DFT results

triclinic C20H28Ag2N4O10S2 [P-1] by r2SCAN+rVV10 → effective hole mass 22° away from the [1−10] direction 1.7 m_e, effective hole mass 17° away from the [110] direction 4.4 m_e
hexagonal CaCu2Zn [P6_3/mmc] by DFT-r2SCAN → volume per atom 18.7 Å^3/atom
MgAg6Ga5 [C2/m] by DFT-r2SCAN → imaginary part of the interband dielectric function at 3 eV 6.5, imaginary part of the interband dielectric function at 5 eV 3.9
orthorhombic AgCaP [Pnma] by DFT-r2SCAN → stiffness matrix element C11 125 GPa, stiffness matrix element C12 39.7 GPa, stiffness matrix element C13 40.5 GPa, stiffness matrix element C22 141 GPa, stiffness matrix element C23 52.7 GPa, stiffness matrix element C33 127 GPa